Mo3Al8 (C2/m), gold incorporated on the molybdenum sublattice (11-fold site), x_Au = 11.1% / DFT (LDA) / density of electronic states g(E) within roughly 0.4 eV on either side of the Fermi level 0.309 states/eV per atom
WPt6Ni (P4/mmm) / DFT-r2SCAN / density of electronic states g(E) within roughly 0.4 eV on either side of the Fermi level 0.780 states/eV per atom / DOS spin polarization near EF -27.62 % / largest local magnetic moment (spin contribution) 1.013 μB
Ba2Al (P-62m), Sn substituting for Al (3-fold site), 16.7% Sn / MS-B86bl / density of electronic states g(E) within roughly 0.4 eV on either side of the Fermi level 1.106 states/eV per atom
HfZrAl3 (C2) / DFT-PBEsol / density of electronic states g(E) within roughly 0.4 eV on either side of the Fermi level 0.545 states/eV per atom